Computed values

[Ti(C3H2O4)(H2O)4]+ (solvent: water), octahedral, doublet, ligand bound by 2 carboxyl O; ligand, in any protonation state: malonate; B3LYP-D4/C-PCM with no outer waters; shortest Ti–O bond distance to the ligand's carboxyl O: 1.930 Å; d_max(Ti–O_carboxyl): 1.995 Å; distance from Ti to the nearest coordinated water oxygen: 2.085 Å; length of the longest titanium–water bond: 2.138 Å